Computed values

Calculations on BeO (11-20) [P63mc]/RbCaF3 (100) [Pm-3m] with r2SCAN+rVV10 with HSE06 band edges yield a valence band offset Ev(BeO) − Ev(RbCaF3) of 2.54 eV and a conduction band offset Ec(BeO) − Ec(RbCaF3) of 3.41 eV. Calculations on SiO2 (100) [P41212]/P2O5 (100) [Pnma] with r2SCAN+rVV10 with HSE06 band edges yield a valence band offset Ev(SiO2) − Ev(P2O5) of -2.41 eV and a conduction band offset Ec(SiO2) − Ec(P2O5) of -2.46 eV. Calculations on ZnSe (110) [F-43m]/BaTiO3 (11-20) [R3m], coincidence cell 2 with r2SCAN+rVV10 with HSE06 band edges yield a valence band offset Ev(ZnSe) − Ev(BaTiO3) of 1.86 eV and a conduction band offset Ec(ZnSe) − Ec(BaTiO3) of 0.539 eV. With r2SCAN+rVV10 with HSE06 band edges, we obtain for MoS2 (0001) [R3m]/RbYS2 (0001) [R-3m] a valence band offset Ev(MoS2) − Ev(RbYS2) of -0.574 eV and a conduction band offset Ec(MoS2) − Ec(RbYS2) of -2.38 eV. Calculations on CaF2 (110) [Fm-3m]/PbTiO3 (100) [P4mm] with r2SCAN+rVV10 with HSE06 band edges yield a valence band offset Ev(CaF2) − Ev(PbTiO3) of -3.62 eV and a conduction band offset Ec(CaF2) − Ec(PbTiO3) of 3.02 eV. Calculations on R-3 MgTiO3(01-12) on P63/mmc CuAlO2(11-20) with r2SCAN+rVV10 with HSE06 band edges yield a valence band offset Ev(MgTiO3) − Ev(CuAlO2) of -2.31 eV and a conduction band offset Ec(MgTiO3) − Ec(CuAlO2) of -0.546 eV. Calculations on MgS (100) [Fm-3m]/Zr3GeO8 (001) [I-42m] with r2SCAN+rVV10 with HSE06 band edges yield a valence band offset Ev(MgS) − Ev(Zr3GeO8) of 2.27 eV and a conduction band offset Ec(MgS) − Ec(Zr3GeO8) of 0.394 eV. With r2SCAN+rVV10 with HSE06 band edges, we obtain for SiO2 (01-11) [P3221]/Bi12GeO20 (100) [I23] a valence band offset Ev(SiO2) − Ev(Bi12GeO20) of -1.37 eV and a conduction band offset Ec(SiO2) − Ec(Bi12GeO20) of 3.12 eV. Calculations on BaZrO3 (100) [Pm-3m]/InAs (110) [F-43m], coincidence cell 2 with r2SCAN+rVV10 with HSE06 band edges yield a valence band offset Ev(BaZrO3) − Ev(InAs) of -1.97 eV and a conduction band offset Ec(BaZrO3) − Ec(InAs) of 2.42 eV. With r2SCAN+rVV10 with HSE06 band edges, we obtain for Fm-3m KCl(100) on P-3m1 Ge2Sb2Te5(0001) a valence band offset Ev(KCl) − Ev(Ge2Sb2Te5) of -2.70 eV and a conduction band offset Ec(KCl) − Ec(Ge2Sb2Te5) of 3.56 eV. Calculations on BaF2 (111) [Fm-3m]/KLaO2 (10-14) [R-3m], coincidence cell 2 with r2SCAN+rVV10 with HSE06 band edges yield a valence band offset Ev(BaF2) − Ev(KLaO2) of -3.88 eV and a conduction band offset Ec(BaF2) − Ec(KLaO2) of -0.179 eV. With r2SCAN+rVV10 with HSE06 band edges, we obtain for Ar (111) [Fm-3m]/LaGaO3 (110) [Pnma] a valence band offset Ev(Ar) − Ev(LaGaO3) of -4.14 eV and a conduction band offset Ec(Ar) − Ec(LaGaO3) of 0.765 eV.